1. lithium monophosphide(0 1 0) surface (#14), slab thickness = 12.3 Å: r2SCAN+rVV10 work function φ 4.37 eV
2. LaPdGaAl(11-20) surface (#160), slab thickness = 8.5 Å: r²SCAN N(E) within ~0.2 eV of EF 0.724 states/eV per atom
3. Ba2Mg2PbGe (#74): LDA N(E) within ~0.4 eV of EF 0.242 states/eV per atom, alloy formation enthalpy from the P4/nmm parent compounds BaMgPb and BaMgGe 18.43 meV atom⁻¹
4. CuAl4 (R-3m): PBEsol (remark: without LO-TO splitting) maximum zone-center phonon frequency (no LO-TO splitting) 312 cm^-1
5. KGa (Pnma), neutral He interstitial, 32-atom cell: LC-ωPBE (remark: doubtful) computed widest band gap in the vicinity of the Fermi level 3.437 eV, computed gap between the highest occupied and lowest unoccupied levels 3.437 eV
6. CrNi6Sn (#123), Ti atom occupying a Cr lattice site (TiCr), 1 out of 4: PBEsol+DMFT largest screened d-shell local moment in the paramagnetic phase 2.726 μ_B, largest unscreened (instantaneous) d-shell local moment 3.202 μ_B
7. CuAu11Si2 (#8), pair in the close arrangement: r2SCAN+SOC (remark: doubtful: it includes the strain energy of another functional's geometry) defect pairing energy (negative when pairing is favourable) 0.045 eV
8. Mg5PdAl (#123), neutral Pd-on-Al antisite defect (PdAl), 56-atom simulation cell: HSE06 N(E) within ~0.4 eV of EF 0.301 states/eV per atom
9. V2AlN (R-3m): vdW-DF2 N(E) within ~0.4 eV of EF 0.969 states/eV per atom
10. ZnGa5O8 (#119), neutral interstitial H (H_i), 28-atom simulation cell: PBEsol N(E) within ~0.4 eV of EF 0.048 states/eV per atom
11. Ca3TaN3 (Cmcm), (001) surface, 12.7 Å film: r²SCAN ionization potential (IP) 3.24 eV
12. Sr5Ge2Sb (Fmmm), neutral Ge-on-Sb antisite, 32-atom cell: r2SCAN+SOC N(E) within ~0.4 eV of EF 0.287 states/eV per atom
13. CuS2 (R-3m), neutral Cu vacancy, 24-atom cell, Cu-rich: HSE06 (remark: doubtful: it includes the strain energy of another functional's geometry) energy of formation 0.99 eV
14. ordered Ta0.5Nb0.5Ge2(0 1 0) surface (#12), slab thickness = 10.1 Å: PET-OMat-S (machine-learned potential) surface energy σ 1.71 J m-2
15. Al2BP2As(11-20) surface (#156), slab thickness = 5.5 Å: PBEsol+D3(BJ) work function φ 4.93 eV
16. UWB4 (#65), Sr atom occupying a U lattice site (SrU), 1 out of 4: PBEsol energy of substitution 1.90 eV
17. BaRuRhP2 (#119): HSE06 V/N 19.6 Å³/atom
18. Sr4PbS5(1 1 0) surface (#87), slab thickness = 6.7 Å: PBEsol electron affinity χ 1.75 eV
19. ordered Ga1.5Al0.5NP(11-20) surface (#160), slab thickness = 7.0 Å: r²SCAN ionization potential (IP) 5.52 eV
20. LaCoIr (#74): MACE-MPA-0 (machine-learned potential) heat of formation -0.41 eV per atom
21. AuSn (Pnma), (001) surface, 8.3 Å film: HSE06 computed band gap 0.00 eV; vs experiment: bulk AuSn (B8_1, P63/mmc): band gap = 0 eV (a metal, no gap)
22. Hf4CN (#109), O atom occupying a N lattice site (ON), 1 out of 6: PBEsol energy of substitution -1.45 eV
23. MgZr2Rh (#99), neutral Mg vacancy (VMg), 32-atom simulation cell, with respect to the elemental phases: r²SCAN energy of formation 2.35 eV
24. Sc4Pt3Ga(11-20) surface (#166), slab thickness = 4.6 Å: HSE06 N(E) within ~0.2 eV of EF 0.578 states/eV per atom